Computed values

According to r2SCAN shifted to the HSE06 gap + spin-orbit coupling, Bi3I2NaO4 (space group Amm2, no. 38) has a calculated onset above band gap of 0.26 eV, an onset of direct absorption at 10 per μm of 2.97 eV, a direct absorption at 589 nm of 0.00 per μm and an efficiency of an ideal solar cell 0.5 μm thick by direct absorption of 14.0 %. At the r²SCAN level, Ga6PdPt2 (space group P-3m1, no. 164) shows an interband ε2 (3 eV) of 8.3 and an interband ε2 (5 eV) of 3.9. According to r2SCAN+rVV10, CuS4SrTa (space group P21/m, no. 11) has a nearest neighbours (Ta–S) of 2.27 Å, a nearest neighbours (Cu–S) of 2.30 Å and a nearest neighbours (Sr–S) of 2.95 Å. At the r2SCAN+rVV10 level, the 121Sb Mössbauer spectrum of Ba2CuNiSb2 (space group P-6m2, no. 187) shows a mean isomer shift against InSb of 1.63 mm/s. At the r²SCAN level, Mo4RhZr9 (space group P63/mmc, no. 194) shows a formation energy of -0.18 eV per atom. At the r2SCAN+U level, Na2O3U (space group C2/m, no. 12) shows a hole mass (at 2° from a) of 13 m_e. According to r²SCAN, TlIn2AlF6 (space group P-1) has an energy above hull of 49 meV/atom, a cohesive energy of 4.24 eV/atom, a density of 5.65 g/cm³ and a formation energy with spin-orbit coupling of -2.640 eV/atom. At the r²SCAN level, Sc3Co2Si2 (space group Pbcm) shows a volume of 16.1 Å³ per atom. At the r²SCAN level, CaCuPdSi2 (space group I-4m2, no. 119) shows an absorption of a small sphere in water (400 to 700 nm) of 27 μm²/μm³ and an absorption of a small sphere in water (700 to 1350 nm) of 6.5 μm²/μm³. At the r²SCAN level, Cu8TiZn2 (space group C2/m, no. 12) shows a unscreened plasma energy of free electrons of 3.97 eV, a least unscreened plasma energy over polarisations of 3.43 eV, a lowest plasmon of 11.98 eV, a plasmonic quality −ε1/ε2 at 633 nm of 0.27, a sunlight absorbed by an opaque piece of 33 % and a daylight through a 10 nm film of 13 %. At the r2SCAN+rVV10 level, C2H6ClN3OS (space group P21/c, no. 14) shows an energy above hull of 189 meV/atom, a cohesive energy of 4.01 eV/atom and a density of 1.74 g/cm³. At the r2SCAN+rVV10 shifted to the HSE06 gap level, Hf2MgRb2Se6 (space group C2/m, no. 12) shows a refractive index at 589 nm (perpendicular to the ab plane) of 2.45, a refractive index at 589 nm (along a) of 2.82 and a refractive index at 589 nm (along b) of 2.84.